Computed values

[RPBE//rev-vdW-DF2] MoO₂Br adsorbed on silicon-terminated Mo₃Si(110) after deposition of 17.7 at./nm² of silicon, lateral cell area: 1.35 nm² (remark: the same calculation in rev-vdW-DF2 missed its lab check on clean surfaces; the surface itself rearranges; the search may have missed a lower arrangement of the layer; the clean surface was searched harder than the layer): change in adsorption energy relative to the clean surface (positive = weaker binding) = 0.64 eV
[RPBE//rev-vdW-DF2] RuCl₂(CO)₃ on B-precovered Ru(0001) (23.9 B/nm²), lateral cell area: 1.59 nm² (remark: the same calculation in rev-vdW-DF2 missed its lab check on clean surfaces; an adsorbed state may be short-lived; it may split as it lands; the search may have missed a lower arrangement of the layer; the clean surface's cell may differ in width): change in adsorption energy relative to the clean surface (positive = weaker binding) = 1.19 eV
[rev-vdW-DF2] Al(CH₃)₃ adsorbate on the Al termination of θ-CuAl₂(001) with an existing iodine adlayer of 6.8 atoms nm⁻², lateral cell area: 1.46 nm² (remark: this method missed its lab check on clean surfaces; the surface itself rearranges; it binds differently on the clean surface): change in adsorption energy relative to the clean surface (positive = weaker binding) = 0.49 eV
[optB88-vdW//rev-vdW-DF2] CHOH on Cl-precovered Rh(211) (5.6 Cl/nm²), lateral cell area: 1.07 nm² (remark: the same calculation in rev-vdW-DF2 missed its lab check on clean surfaces; an adsorbed state may be short-lived): change in adsorption energy relative to the clean surface (positive = weaker binding) = 0.43 eV